DFT results

compound  system  theory  remark  defect-induced Si 2p BE shift in the initial-state approximation (one atom, 0.7 Å from the defect center) [eV]  defect-induced O 1s BE shift in the initial-state approximation (one atom, 1.3 Å from the defect center) [eV]  defect-induced O 1s BE shift in the initial-state approximation (one atom, 1.4 Å from the defect center) [eV]  defect-induced Si 2p BE shift in the initial-state approximation (one atom, 2.8 Å from the defect center) [eV]  defect-induced Si 2p core-level binding energy shift (initial-state approximation, single atom at 2.9 Å from the defect centre, lower-valued of 2 groups there) [eV]  initial-state contribution to the defect-induced Si 2p binding-energy shift ΔE_B of an individual atom 2.9 Å from the defect center (algebraically higher of 2 distinct shifts at that distance) [eV]
SiO2 on Si(001) (model 2)  regular Si-Si bond with added H and OH (charge 0; 0.6 Å into the Si from the interface; nearest its centre are Si at 0.7 Å, O at 1.3 Å and O at 1.4 Å) in a stack  PBEsol on HSE06 geometries  atoms' shifts narrowly missed their lab check; one small model of the interface  0.09  0.19  -0.16  0.21  -0.12  -0.01